[DFT (r2SCAN)] Mn₃Pd₂Au₄ (P1̄): size of the spin moment per manganese atom with spin-orbit interaction included = 4.23 Bohr magnetons
[DFT (r2SCAN)] Ca2MnPd3As4 (P-4m2): DOS(EF) = 0.39 per eV per atom
[DFT (r2SCAN)] Sr₄RhGa₃ (Pmm2): plasma frequency ωp = 2.57 eV, square root of the mean-square Fermi velocity = 3.55 ×10⁵ m/s, λ × ρ0 = 28.1 ×10⁻¹⁶ Ω m², lowest plasma frequency ωp = 1.99 eV, Drude plasma energy (maximum over directions) = 3.02 eV, best-axis ρλ = 22.1 ×10⁻¹⁶ Ω m²
[r²SCAN+rVV10] C₆H₁₂CaO₁₄P₂ (P1̄): O 2p PDOS per atom integrated over occupied states = 4.9, centre of gravity of the occupied O 2p states with respect to the top of the valence band = -3.56 eV